Computed values

tetragonal Fe4Co3Pd (P4/mmm, no. 123), constrained to the Fe4Co3Ni lattice by DFT (PBE) → density of states within about 0.2 eV of the Fermi level 0.957 states/eV per atom, spin polarisation near the Fermi level -71.37 %, largest spin moment on one atom 2.772 μB